one N atom replacing one O atom in a-InGaZnO<sub>4</sub>, oxygen position formerly bound to gallium at 1.88 and 1.96 Å, zinc at 2.08 Å and indium at 2.28 Å, Fermi level at the bottom of the conduction band, relative to half a molecule each of N<sub>2</sub> and O<sub>2</sub>
functional: hybrid DFT (HSE06)
remark: a learned potential made the glass; not checked against measurements, and a related check on crystals missed; one site in one model; includes a lasting rearrangement of the glass
formation energy in charge state +1: 5.17 eV

O vacancy near the interface of amorphous Al<sub>2</sub>O<sub>3</sub> on the (001) surface of bixbyite In<sub>2</sub>O<sub>3</sub>, 5.1 Å into the amorphous Al2O3 from interface 2, at a site bonded to 3 Al, Fermi level at the VBM of bixbyite In2O3, against O2 molecules
functional: DFT (r2SCAN)
remark: one site in one model; a nearby site is lower; a lower state of another sort isn't counted; the defect moves or rebonds away from this site; a lower structure may be missing; not checked against measurements
defect formation energy in charge state +2: 0.36 eV